Calculated properties

formula, symmetry, case, method, remark, result
BN, F-43m, "C on B's site next to O on N's site, charge 0, C3v symmetry, atom: the defect's C, with 3 N as neighbours", HSE06 at r²SCAN's lattice, -, "Einstein wavenumber ν̃_E in the stiffest direction with the remaining atoms held fixed (supercell of 96 sites, one k-point) 1065 cm^-1"
the reaction CuI* → Cu* + I* on Al-terminated θ-CuAl2(001) precovered with 21.9 Cu per nm², -, 1.46 nm² cell, RPBE//rev-vdW-DF2, "the surface itself rearranges; the layer rearranges into a lower form than its reference; an adsorbed state may be short-lived; it may split as it lands; the layer has a lower arrangement that the search missed; the barrier may be far too high, as the path may not begin at the reactant's lowest pose; counts from the reactant's rearranged layer; the top may be too high, as its layer is in a higher form than the reactant's; the layer is metastable; the top lies below the separated reactants or products", activation barrier relative to the adsorbed reactant 0.79 eV
stibnite Sb2S3, Pnma, "Te on S's site, on the 4c site with 3 Sb neighbours at a mean 2.63 Å", r²SCAN+rVV10, -, "nearest-neighbour Te–S distance, charge state +2 2.50 Å; tellurium displacement from the lattice site in the +2 charge state 0.55 Å; nearest-neighbour Te–Sb distance, charge state -2 2.84 Å; tellurium displacement from the lattice site in the -2 charge state 0.29 Å"
amorphous In-Ga-Zn oxide (In:Ga:Zn = 2:1:2), -, "O atom (bonded to 1 In, 1 Ga and 1 Zn; 3.85 Å from the defect) at an O vacancy (charge +2; the missing O was bonded to 1 In, 1 Ga and 1 Zn; nearest metals Ga at 1.9 Å, Zn at 2.0 Å, In at 2.6 Å, Ga at 3.3 Å and Ga at 3.3 Å)", r²SCAN, such values missed their lab check; a learned potential made the glass; includes a lasting rearrangement of the glass, C_Q(¹⁷O) 6.15 MHz; quadrupolar asymmetry parameter ηQ 0.50
rutile SnO2, P42/mnm, "Ir on Sn's site, net spin 1 μB at charge +2 and 2 μB at charge +1", HISS, "such barriers missed their lab check, and real ones can be far lower", "classical barrier for electron capture at charge state +2 (configuration-coordinate diagram) 1.68 eV; Marcus activation energy for electron capture by the defect in charge state +2 2.22 eV; classical hole-capture energy barrier from the crossing of the configuration-coordinate curves, initial charge +1 0.03 eV; Marcus barrier for valence-band hole capture by the +1 charge state 0.04 eV"
NiCp(NO) adsorbed on Ni/Si-terminated NiSi(111) precovered with 2.6 N(CH3)2 per nm², -, slab cell with a surface area of 1.16 nm², rev-vdW-DF2, "the layer rearranges into a higher form than its reference, and a lower one may exist; an adsorbed state may be short-lived", length of the Ni–N bond in the adsorbed state 1.91 Å; length of the N–O bond in the adsorbed state 1.49 Å
zircon-type hafnium orthosilicate, -, magnesium atom occupying a silicon lattice site (Mg_Si), DD-RSH-CAM, a further charge may be stable, q_max (stable charge states) 2 e; lowest value of q among the stable charge states -2 e
sublimation Fe2(StBu)2(NO)4(s) → Fe2(StBu)2(NO)4(g), -, "crystalline molecular solid, C2/m symmetry, primitive-cell Z = 1", r²SCAN+rVV10//rev-vdW-DF2, the same calculation in rev-vdW-DF2 missed its lab check on differences between like compounds, static sublimation energy without vibrational contributions 130.3 kJ mol⁻¹; latent heat of sublimation at 298 K 124.8 kJ mol⁻¹